Simulation summary

| Formula | Theory | Result |
|---|---|---|
| the gas-phase reaction MnCp(C2H4)(CO)2 → MnCp(CO)2 + C2H4 | PBE0-D3(BJ) | Mn-C bond length to the leaving ligand in the reactant 2.119 angstrom; overall Wiberg-Mayer bond order between the leaving ligand and the rest of the complex 0.91; Bader charge of the leaving ligand in the reactant -0.17 e; electronic dissociation energy to unrelaxed fragments 217 kJ mol⁻¹ |
| gas-phase reaction Mn(CF3)(CO)5 → Mn(CF3)(CO)4 + CO | PBE0-D3(BJ) | Mn-C bond length to the leaving ligand in the reactant 1.847 angstrom; overall Wiberg-Mayer bond order between the leaving ligand and the rest of the complex 0.72; relaxed stretching force constant of the bond being broken 244 N/m; Bader charge of the leaving ligand in the reactant -0.09 e; electronic dissociation energy to unrelaxed fragments 189 kJ mol⁻¹ |
| the gas-phase reaction MnCp(CO)2(NMe3) → MnCp(CO)(NMe3) + CO | PBE0-D3(BJ) | Mn-C bond length to the leaving ligand in the reactant 1.758 angstrom; overall Wiberg-Mayer bond order between the leaving ligand and the rest of the complex 1.13; relaxed stretching force constant of the bond being broken 342 N/m; Bader charge of the leaving ligand in the reactant -0.35 e; electronic dissociation energy to unrelaxed fragments 209 kJ mol⁻¹ |
| gas-phase reaction MnCp(CO)2(SMe2) → MnCp(CO)(SMe2) + CO | PBE0-D3(BJ) | Mn-C bond length to the leaving ligand in the reactant 1.762 angstrom; overall Wiberg-Mayer bond order between the leaving ligand and the rest of the complex 1.10; relaxed stretching force constant of the bond being broken 347 N/m; Bader charge of the leaving ligand in the reactant -0.33 e; electronic dissociation energy to unrelaxed fragments 235 kJ mol⁻¹ |